We ran SevenNet-l3i5 (machine-learned potential) on Zr4AuCu in I422, tetragonal and found that its formation energy from the elements is -0.24 eV atom⁻¹.
When ReWS3Se in P3m1 is calculated with HSE06+D3(BJ), the formation energy from the elements is -0.62 eV atom⁻¹.
When Ta2Ni2Zn3 in C2/m, monoclinic is calculated with MACE-MPA-0 (machine-learned potential), the formation energy from the elements is -0.12 eV atom⁻¹.
We ran GGA-PBEsol on Mg2HfTiN4 in P-1, triclinic (P-1 ordering) and found that its formation energy from the elements is -1.54 eV atom⁻¹.
We ran r2SCAN meta-GGA on VFeCoGe in P4mm, tetragonal and found that its formation energy from the elements is -0.04 eV atom⁻¹.
When FeAg3F7 in Cmmm, orthorhombic is calculated with r2SCAN meta-GGA, the formation energy from the elements is -1.76 eV atom⁻¹.
We ran GGA-PBEsol on Li5Si in P-62m, hexagonal and found that its formation energy from the elements is -0.16 eV atom⁻¹.
We ran r2SCAN meta-GGA on SiIn in I-4m2, tetragonal and found that its formation energy from the elements is 0.45 eV atom⁻¹.
We ran r2SCAN meta-GGA on NbZr5N5 in C2/m, monoclinic and found that its formation energy from the elements is -1.68 eV atom⁻¹.
We ran RPA@r2SCAN on MgSc2Ni in P4/mmm, tetragonal and found that its formation energy from the elements is -0.29 eV atom⁻¹.
When Zr2Co3NiSi4 in P-4m2 is calculated with vdW-DF-cx (remark: doubtful: it includes the strain energy of another functional's geometry), the formation energy from the elements is -0.83 eV atom⁻¹.
We ran SG4 on AuIn4P2 in C2/m, monoclinic and found that its formation energy from the elements is -0.01 eV atom⁻¹.
When Zr4GaSi in I422 is calculated with HSE06 hybrid DFT, the formation energy from the elements is -0.70 eV atom⁻¹.
We ran GGA-PBEsol on TaCr2InB4 in Pmmm, orthorhombic and found that its formation energy from the elements is -0.41 eV atom⁻¹.
When TiMoTaC3 in C2/m, monoclinic is calculated with r2SCAN meta-GGA, the formation energy from the elements is -0.62 eV atom⁻¹.
When YAg2Al2 in I4/mmm, tetragonal is calculated with r2SCAN+SOC, the formation energy from the elements is -0.32 eV atom⁻¹.